DFT-PBEsol predicts that Pd$_2$Ag$_3$Zn in P4/mmm has an electron-phonon resistivity at 300 K of 2.4 micro-ohm cm.
DFT-r2SCAN gives HfZrN$_2$ in R$\bar{3}$m an electron-phonon resistivity at 300 K of 18.8 micro-ohm cm.